First-principles data

[WC] TiCrC2 [R-3m], neutral C interstitial, 28-atom cell, from the pure elements (remark: doubtful: it includes the strain energy of another functional's geometry): ΔEf = 3.61 eV